Simulation summary

According to r²SCAN, MgIn2Cl4 [Pbam] has a theoretical density of 3.47 g cm⁻³, an E_compound − E_competing phases of 4 meV atom⁻¹ and an E_coh of 3.16 eV atom⁻¹.
According to r2SCAN+rVV10, Mg₂O(OH)₂ [P3̄m1] has a theoretical density of 2.79 g cm⁻³, an E_compound − E_competing phases of 24 meV atom⁻¹ and an E_coh of 4.61 eV atom⁻¹.
Experimentally, ThBC (P4122) has a density of 9.47 g/cm³ (from unit cell). At the r²SCAN level, ThBC [P4₁22] shows a theoretical density of 9.29 g cm⁻³, an E_compound − E_competing phases of -24 meV atom⁻¹, an E_coh of 7.16 eV atom⁻¹ and a total DOS at the Fermi energy of 0.33 per eV per atom.
According to r²SCAN, Rb₄HgS₃ [Cc] has a theoretical density of 3.68 g cm⁻³, an E_compound − E_competing phases of 46 meV atom⁻¹ and an E_coh of 2.59 eV atom⁻¹.
According to r2SCAN+rVV10, ordered GeSe₀.₅S₀.₅ [P2₁/m] has a theoretical density of 4.76 g cm⁻³, an E_compound − E_competing phases of 30 meV atom⁻¹ and an E_coh of 3.72 eV atom⁻¹.
According to r²SCAN, TmGaAl [P-62m] (no spin) has a theoretical density of 7.48 g cm⁻³ and a total DOS at the Fermi energy of 0.495 per eV per atom.
According to rev-vdW-DF2, GeAs4Te7 [P-3m1] has a theoretical density of 6.31 g cm⁻³ and an E_compound − E_competing phases of 1 meV atom⁻¹.
According to r²SCAN, K₁₂Au₅Bi [Immm] has a theoretical density of 3.86 g cm⁻³, an E_compound − E_competing phases of 32 meV atom⁻¹, an E_coh of 1.93 eV atom⁻¹ and a total DOS at the Fermi energy of 0.37 per eV per atom.
Experimentally, CdSe (P63mc) has a cohesive energy of 108.8 kcal/mol (atomization energy per formula unit). Experimentally, CdSe (cadmoselite (β), P63mc) has a density of 5.6 g/cm³. At the r²SCAN level, CdSe [Fm-3m] shows a theoretical density of 6.92 g cm⁻³, an E_compound − E_competing phases of 104 meV atom⁻¹ and an E_coh of 2.46 eV atom⁻¹.
At the r²SCAN level, Er₃Ag₃Ga₈ [Immm] shows a theoretical density of 8.91 g cm⁻³, an E_compound − E_competing phases of -8 meV atom⁻¹ and a total DOS at the Fermi energy of 0.19 per eV per atom.
At the r2SCAN+rVV10 level, bis(pentafluorophenyl) telluride [P2₁] shows a theoretical density of 2.59 g cm⁻³, an E_compound − E_competing phases of 422 meV atom⁻¹ and an E_coh of 5.25 eV atom⁻¹.
At the r²SCAN level, Zn2TeS [I-42d] shows a theoretical density of 5.09 g cm⁻³, an E_compound − E_competing phases of 39 meV atom⁻¹ and an E_coh of 2.78 eV atom⁻¹.
According to r²SCAN, MgCrAs [Amm2] has a theoretical density of 4.79 g cm⁻³, an E_compound − E_competing phases of 132 meV atom⁻¹, an E_coh of 3.09 eV atom⁻¹ and a total DOS at the Fermi energy of 0.01 per eV per atom.
According to r²SCAN, BaRh2Ge2 [I4/mmm] has a theoretical density of 7.58 g cm⁻³, an E_compound − E_competing phases of -102 meV atom⁻¹, an E_coh of 4.96 eV atom⁻¹ and a total DOS at the Fermi energy of 0.22 per eV per atom.
At the r²SCAN level, sodium hexafluoroindate [P2₁/c] shows a theoretical density of 3.72 g cm⁻³, an E_compound − E_competing phases of -25 meV atom⁻¹ and an E_coh of 4.04 eV atom⁻¹.
According to r²SCAN, ZrSi₂O₆ [C2/c] has a theoretical density of 3.50 g cm⁻³, an E_compound − E_competing phases of 58 meV atom⁻¹ and an E_coh of 6.79 eV atom⁻¹.
At the r2SCAN+U level, Ti₆VO₁₂ [P1] shows a theoretical density of 4.54 g cm⁻³ and an E_compound − E_competing phases of 35 meV atom⁻¹.
Experiment gives TiNiGe (Pnma) a density of 7.11 g/cm³ (NiTiSi type, 293 K, X-ray density, X-ray diffraction). At the r²SCAN level, TiNiGe [Pnma] shows a theoretical density of 7.23 g cm⁻³, an E_compound − E_competing phases of 48 meV atom⁻¹, an E_coh of 5.11 eV atom⁻¹ and a total DOS at the Fermi energy of 0.12 per eV per atom.
According to r²SCAN, V₂RuB₂ [Cmmm] has a theoretical density of 7.52 g cm⁻³, an E_compound − E_competing phases of 12 meV atom⁻¹, an E_coh of 6.31 eV atom⁻¹ and a total DOS at the Fermi energy of 0.61 per eV per atom.
Measurements on GdCrO3 (Pnma) find a density of 7.662 g/cm³ (perovskite, from unit-cell volume). According to r2SCAN+U, GdCrO3 [Pnma] has a theoretical density of 7.63 g cm⁻³ and an E_compound − E_competing phases of -76 meV atom⁻¹.
At the r²SCAN level, Mg6SiO8 [Fm-3m] shows a theoretical density of 3.50 g cm⁻³, an E_compound − E_competing phases of 45 meV atom⁻¹ and an E_coh of 5.49 eV atom⁻¹.
In experiments on Ba2SiTe4 (P21/m), the density is 5.2 g/cm³ (monoclinic, calculated from lattice parameters, X-ray). At the r2SCAN+rVV10 level, Ba2SiTe4 [P21/m] shows a theoretical density of 5.20 g cm⁻³, an E_compound − E_competing phases of 3 meV atom⁻¹ and an E_coh of 4.04 eV atom⁻¹.
According to r²SCAN, ordered Cd₀.₂Zn₀.₈S [P3m1] has a theoretical density of 4.29 g cm⁻³, an E_compound − E_competing phases of 23 meV atom⁻¹ and an E_coh of 3.10 eV atom⁻¹.
At the r2SCAN+rVV10 level, Ti₅Ni₃ [P4/mmm] shows a theoretical density of 6.11 g cm⁻³, an E_compound − E_competing phases of 24 meV atom⁻¹, an E_coh of 5.20 eV atom⁻¹ and a total DOS at the Fermi energy of 0.80 per eV per atom.
At the r2SCAN+U level, cubic double perovskite Sr₂CrTaO₆ shows a theoretical density of 6.80 g cm⁻³ and an E_compound − E_competing phases of -61 meV atom⁻¹.
At the vdW-DF-cx level, Al₂As₂Te₅ [P3̄m1] shows a theoretical density of 5.91 g cm⁻³, an E_compound − E_competing phases of 80 meV atom⁻¹ and a total DOS at the Fermi energy of 0.47 per eV per atom.
According to r2SCAN+rVV10, MnFe₂B₄ [Immm] (no spin) has a theoretical density of 6.67 g cm⁻³, an E_coh of 5.62 eV atom⁻¹ and a total DOS at the Fermi energy of 0.587 per eV per atom.
When NiFe2O4 (Fd-3m) is measured, the density is 5.38 g/cm³ (theoretical (fully dense) density). At the r2SCAN+U level, inverse spinel nickel ferrite [Imma] shows a theoretical density of 5.34 g cm⁻³ and an E_compound − E_competing phases of -29 meV atom⁻¹.
At the r²SCAN level, NaTlBi₂ [P4/mmm] shows a theoretical density of 8.93 g cm⁻³, an E_compound − E_competing phases of 17 meV atom⁻¹, an E_coh of 2.12 eV atom⁻¹ and a total DOS at the Fermi energy of 0.42 per eV per atom.
According to r²SCAN, Ca₂Mg(CO₃)₃ [P31c] has a theoretical density of 2.80 g cm⁻³, an E_compound − E_competing phases of 12 meV atom⁻¹ and an E_coh of 5.97 eV atom⁻¹.
According to r2SCAN+U, K4CoMo3O12 [P-1] has a theoretical density of 3.29 g cm⁻³ and an E_compound − E_competing phases of -1 meV atom⁻¹.
Experiment gives CaWO4 (I41/a) a density of 6.12 g/cm³ (scheelite, X-ray density). At the r²SCAN level, calcium tungstate [I4₁/a] shows a theoretical density of 6.13 g cm⁻³, an E_compound − E_competing phases of -135 meV atom⁻¹ and an E_coh of 6.44 eV atom⁻¹.